First-principles data

Task: estimate the r2SCAN meta-GGA result for half-Heusler MnPtSn (F-43m).
Answer: shear modulus G 31 GPa and Young's modulus E 84 GPa